Calculated properties

added nickel atom in amorphous SiO2 of low density, charge 0, mean over cells' lowest sites by DFT-r2SCAN (remark: this method missed its lab check; the glass is a bond-switching model) => minimum interatomic distance to Ni 1.75 Å
gallium arsenide (GaAs) (F-43m, no. 216), Ni_Ga at the As-core Lomer edge dislocation, Burgers vector 1/2⟨110⟩, line along ⟨110⟩, glide plane (001), core structure: 5/7 ring, one defect per 16.0 Å of line by DFT-r2SCAN (remark: the crystal between the cell's cores is strongly sheared) => nearest-neighbor distance of Ni at the dislocation core, charge state -1 2.34 Å, Löwdin atomic charge of Ni at the dislocation core (defect charge state -1) 0.78 e, Hirshfeld μ(Ni), core site, charge state -1 1.22 μ_B, lowest-energy site to core center distance (q = -1) 2.9 Å, excess Voronoi volume of its most stable site in the clean dislocation core, for charge state -1 7.7 %
gallium phosphide (GaP) (F-43m, no. 216), Ni_i at the 90° Ga-core Shockley partial, Burgers vector 1/6⟨112⟩, line along ⟨110⟩, glide plane (111), core structure: glide set, with the double-period reconstruction, one defect per 15.4 Å of line by DFT-r2SCAN => nearest-neighbor distance of Ni at the dislocation core, charge state +1 2.21 Å, Löwdin atomic charge of Ni at the dislocation core (defect charge state +1) 0.62 e, Hirshfeld μ(Ni), core site, charge state +1 0.49 μ_B, lowest-energy site to core center distance (q = +1) 1.6 Å, excess Voronoi volume of its most stable site in the clean dislocation core, for charge state +1 0.7 %
SiC (F-43m), Ni on Si's site at the Si core of the 90° Shockley partial, Burgers vector 1/6⟨112⟩, line along ⟨110⟩, glide plane (111), core structure: glide set, with the double-period reconstruction, one defect per 12.3 Å of line by DFT-r2SCAN => shortest interatomic distance from Ni in the bulk crystal (charge state -1) 1.98 Å, q_Löwdin(Ni), bulk, defect charge -1 1.12 e, Hirshfeld magnetic moment of Ni in the bulk in charge state -1 1.56 μ_B